DFT results

the reaction CH3CH2OH* + O* → CH3CH2O* + OH* on Mo(110) by optB88-vdW//rev-vdW-DF2 (remark: not checked against measurements) => ΔE_rxn (species adsorbed separately) -0.51 eV
formation of surface-bound C₆H₆ and O from adsorbed cyclo[CH(O)CHCHCHCHCH] on Ru(101̄1) by r²SCAN+rVV10//rev-vdW-DF2 (remark: not checked against measurements) => ΔE_rxn (species adsorbed separately) -1.21 eV